DFT results

Q: What does HSE06 give for Nb on Hf's site in HfO2 (Pca21)?
A: The transition level above valence band (+1/0) is 3.59 eV, the transition level below conduction band (+1/0) is 2.49 eV, the transition level above valence band (0/-1) is 4.20 eV, the transition level below conduction band (0/-1) is 1.88 eV, the transition level above valence band (-1/-3) is 5.56 eV and the transition level below conduction band (-1/-3) is 0.52 eV.